SCAN+rVV10 predicts that SiO2 [Cc, #9] has a calculated band-gap energy of 6.07 eV. In the lab, SiO2 (amorphous, fused silica) shows a band gap of 9.0 eV (298 K).
r²SCAN predicts that NiSeTe [P213, #198] (under 7.5 GPa pressure) has a unit-cell parameter a of 6.013 Å, a D_calc of 8.106 g/cm3, an average distance from each atom to its closest neighbor of 2.470 Å, a shortest Ni nearest-neighbour distance of 2.437 Å, a largest Ni–ligand distance in the first coordination shell of 2.535 Å and a (V − V0)/V0 of -7.213 %. As measured, NiSeTe (kitkaite, P-3m1) at ambient pressure has a density of 7.22 g/cm³ (measured specific gravity).